At the LAK on r2SCAN geometries level, an O atom (bonded to 2 In and 1 Ga; 3.22 Å from the defect) at interstitial H (charge +1; as a hydroxyl; nearest metals Ga at 2.5 Å, Ga at 2.5 Å, Zn at 2.6 Å, In at 2.9 Å and In at 3.2 Å) in underdense amorphous InGaZnO₄ of density 4.75 g/cm³ (remark: such values missed their lab check; a learned potential made the glass; the structure isn't a minimum in HSE06) shows a ¹⁷O QCC (C_Q) of 4.73 MHz.
According to rev-vdW-DF2, the band of the O-H stretch of OH bonded to Si (2 modes per cell) at the reacting site before the step O-H* + SiPh(OMe)3 → O-SiPh(OMe)2* + MeOH on amorphous SiO2 with 4.1 OH per nm² (1.5 nm² cell) (remark: one small patch, and a learned potential made the glass) has a mean bond distance of the stretching bonds of 0.970 Å.
At the r2SCAN+rVV10//rev-vdW-DF2 level, NH₂ on Ru(10-15) (slab area 1.35 × 10⁻¹⁴ cm² per cell) (remark: at best metastable in rev-vdW-DF2; a forced packing, past saturation) shows a mean reaction energy per adsorbate for forming the adlayer from NH₃(g) and H₂(g), at 17.7 nm⁻² of 0.24 eV.
According to a mean-field microkinetic model on RPBE//rev-vdW-DF2 (worse than guessing on published processes), plasma-free ALD of Mo metal on Mo(110) by successive pulses of Mo(C₆H₆)(CO)₃, O₂ and H₂ (doses: 10 Pa for 2 s then 100 Pa for 10 s then 100 Pa for 10 s, with 5 s purges) (remark: this model missed its lab check; the model has no sink for the precursor's carbon, so any that stays limits growth; saturation is unsure, as dense layers rebuild the surface; near this end, growth that counts as self-limited may still rise with the dose) has a lowest deposition temperature within the ALD window, scanned from 50 to 400 °C of 175 °C.